CdF2 in P42/mnm was studied in the relaxation of a second structure type (r²SCAN), where its calculated functional's gap in the fluorite form equals 3.79 eV.
rutile-type ZrO2 was studied in the relaxation of a second structure type (r²SCAN), where its calculated functional's gap in the fluorite form equals 3.89 eV.